Calculated properties

the gas-phase dissociation PMe2(tBu) → PMe(tBu) + CH3 was studied in ωB97M-V//ωB97X-D3(BJ) (remark: not checked against measurements), where its dissociation energy at 0 K equals 3.17 eV. Within PBE0-D3(BJ)//ωB97X-D3(BJ), the gas-phase dissociation Cr(CO)5(NCMe) → Cr(CO)5 + MeCN (NCMe: acetonitrile) (remark: not checked against measurements) is found to have a dissociation energy at 0 K of 1.33 eV. the gas-phase dissociation ZnMe(iBu) → ZnMe + iBu was studied in CCSD(T)//ωB97X-D3(BJ) (remark: not checked against measurements), where its dissociation energy at 0 K equals 3.15 eV. Within CCSD(T)//ωB97X-D3(BJ), the gas-phase dissociation SiBr(OMe)3 → SiBr(OMe)2 + OCH3 (remark: not checked against measurements) is found to have a dissociation energy at 0 K of 5.29 eV. the gas-phase dissociation TePhCl → TeCl + Ph was studied in ωB97M-V//ωB97X-D3(BJ) (remark: not checked against measurements), where its dissociation energy at 0 K equals 2.68 eV. Within ωB97M-V//ωB97X-D3(BJ), the gas-phase dissociation Zr(OMe)4(NHMe2) → Zr(OMe)4 + HNMe2 (remark: not checked against measurements) is found to have a dissociation energy at 0 K of 0.71 eV. Within ωB97M-V//ωB97X-D3(BJ), the gas-phase dissociation GaCl2(hfac) → GaCl(hfac) + Cl (hfac: hexafluoroacetylacetonato) (remark: not checked against measurements) is found to have a dissociation energy at 0 K of 4.38 eV. Within PBE0-D3(BJ)//ωB97X-D3(BJ), gas-phase Co(CF3)(CO)4 fragmentation yielding Co(CF3)(CO)3 and CO (remark: not checked against measurements; a ground state's spin is unsure) is found to have a dissociation energy at 0 K of 1.36 eV. Within CCSD(T)//ωB97X-D3(BJ), the gas-phase dissociation Ta(NEt)Cl3 → TaCl3 + NEt (remark: not checked against measurements; a ground state's spin is unsure) is found to have a dissociation energy at 0 K of 6.30 eV. the gas-phase dissociation IrCp(vtms)(CO) → IrCp(CO) + SiMe3(vinyl) (vtms: vinyltrimethylsilane) was studied in PBE0-D3(BJ)//ωB97X-D3(BJ) (remark: not checked against measurements; a ground state's spin is unsure), where its dissociation energy at 0 K equals 2.80 eV. Within ωB97M-V//ωB97X-D3(BJ), the gas-phase dissociation MnCp(CO)(CNMe) → MnCp(CO) + CNMe (CNMe: methyl isocyanide) (remark: not checked against measurements; a ground state's spin is unsure) is found to have a dissociation energy at 0 K of 1.04 eV. the reaction NbF5(NH3)(g) → NbF4(NH3)(g) + F(g) was studied in CCSD(T)//ωB97X-D3(BJ) (remark: not checked against measurements), where its dissociation energy at 0 K equals 5.50 eV. the gas-phase dissociation Pt(CO)2(NMe3) → Pt(CO)2 + NMe3 was studied in B2GP-PLYP-D3(BJ)//ωB97X-D3(BJ) (remark: not checked against measurements), where its dissociation energy at 0 K equals 0.77 eV. the gas-phase dissociation SbCl2(NEtMe) → SbCl2 + NEtMe was studied in B2GP-PLYP-D3(BJ)//ωB97X-D3(BJ) (remark: not checked against measurements), where its dissociation energy at 0 K equals 2.43 eV. the gas-phase dissociation MnCp(CO)(SMe2) → MnCp(CO) + Me2S was studied in ωB97M-V//ωB97X-D3(BJ) (remark: not checked against measurements), where its dissociation energy at 0 K equals 0.66 eV. Within r²SCAN-D4//ωB97X-D3(BJ), the gas-phase dissociation SeH(NEt2) → SeH + NEt2 (remark: not checked against measurements) is found to have a dissociation energy at 0 K of 1.79 eV. the gas-phase reaction (AlI3)2 → 2 AlI3 was studied in CCSD(T)//ωB97X-D3(BJ) (remark: not checked against measurements), where its dissociation energy at 0 K equals 0.97 eV. Within PBE0-D3(BJ)//ωB97X-D3(BJ), the gas-phase dissociation Nb(O)H(OiPr)2 → NbH(OiPr)2 + O (remark: not checked against measurements) is found to have a dissociation energy at 0 K of 7.43 eV. the gas-phase dissociation MoCpMe2 → MoMe2 + Cp was studied in CCSD(T)//ωB97X-D3(BJ) (remark: not checked against measurements; a ground state's spin is unsure), where its dissociation energy at 0 K equals 3.47 eV. the gas-phase dissociation TiCp(OMe) → Ti(OMe) + Cp was studied in CCSD(T)//ωB97X-D3(BJ) (remark: not checked against measurements; a ground state's spin is unsure), where its dissociation energy at 0 K equals 4.90 eV. the gas-phase dissociation MoO2H(iPr-amd) → MoO2H + iPr-amd (iPr-amd: N,N'-diisopropylacetamidinato) was studied in B2GP-PLYP-D3(BJ)//ωB97X-D3(BJ) (remark: not checked against measurements), where its dissociation energy at 0 K equals 4.97 eV. the gas-phase dissociation SeCl(OSiMe3) → Se(OSiMe3) + Cl was studied in r²SCAN-D4//ωB97X-D3(BJ) (remark: not checked against measurements), where its dissociation energy at 0 K equals 2.69 eV. Within B2GP-PLYP-D3(BJ)//ωB97X-D3(BJ), the gas-phase dissociation S(NMe2)2 → S(NMe2) + NMe2 (remark: not checked against measurements) is found to have a dissociation energy at 0 K of 2.00 eV. Within PBE0-D3(BJ)//ωB97X-D3(BJ), the gas-phase dissociation ScCp2(SiH3) → ScCp(SiH3) + Cp (remark: not checked against measurements) is found to have a dissociation energy at 0 K of 4.38 eV.